crystal  space group  method  result
RbNaCoBr4  P21/m  r²SCAN+U+rVV10  field gradient Vzz (Rb) -2.40 ×10²¹ V/m²; field gradient's asymmetry (Rb) 0.23; quadrupole coupling size (Rb) 7.74 MHz; highest NQR line (Rb) 3.90 MHz; field gradient Vzz (Na) -0.53 ×10²¹ V/m²; field gradient's asymmetry (Na) 0.34
Ag3BiCd2O6  C2/m  DFT (r2SCAN)  field gradient Vzz (Bi) 9.24 ×10²¹ V/m²; field gradient's asymmetry (Bi) 0.01; quadrupole coupling size (Bi) 94.3 MHz; highest NQR line (Bi) 15.7 MHz; field gradient Vzz (Cd) 6.80 ×10²¹ V/m²; field gradient's asymmetry (Cd) 0.00